Simulation summary

Compound & Space group & Method & Result \\
\hline
LiMn$_3$(HSeO$_3$)$_6$(SeO$_3$)$_2$ & R-3, rhombohedral & r2SCAN+U & shear modulus of elasticity 23.7 GPa; Young's modulus (Y) 58.7 GPa; ν 0.24; crystal density 3.70 g/cm3; bulk modulus −V(∂P/∂V) 36.9 GPa; universal anisotropy index A^U 0.56 \\
CsRb$_2$TlCl$_4$ & P2/m, monoclinic & r2SCAN+rVV10 & ⟨q$_{Bader}$⟩(Cs) 0.84 e; ⟨q$_{Bader}$⟩(Rb) 0.85 e; ⟨q$_{Bader}$⟩(Tl) 0.73 e; ⟨q$_{Bader}$⟩(Cl) -0.82 e \\
Sc6GaS5 & C2/m & r²SCAN & reflectance (λ = 450 nm) 39 %; reflectance (λ = 550 nm) 46 %; reflectance (λ = 633 nm) 46 %; reflectance (λ = 650 nm) 45 % \\
Zr2NiRhCu2In2 & P-4m2 & r²SCAN & ε′(633 nm) 5.2; imaginary relative permittivity (2nk) at 633 nm 16 \\
Ti$_2$CoB$_2$ & Cmmm, orthorhombic & r²SCAN & saturation magnetic polarisation J$_s$ 0.24 T; P(E$_F$) 52 % \\
PaSc$_2$Os$_3$ & P-3m1, trigonal & r²SCAN & small-sphere absorption in water over the 400–700 nm range 9.5 μm²/μm³; small-sphere absorption in water over the 700–1350 nm range 4.2 μm²/μm³ \\
VMoRu$_2$ & P4/mmm, tetragonal & r²SCAN & ε′(633 nm) -1.2; imaginary relative permittivity (2nk) at 633 nm 41 \\
Fe3Cr2P6TeO24 & R3 & r2SCAN+U & conduction-band density-of-states effective mass 15 m0; effective density of states in the conduction band at 300 K 1.4e+21 cm^-3; energy separation to the next conduction band of the same spin 0.00 eV; absolute energy difference between the majority- and minority-spin conduction band edges 1.16 eV; hole density-of-states effective mass 18 m0; effective density of states at the valence band edge at 300 K 1.9e+21 cm^-3 \\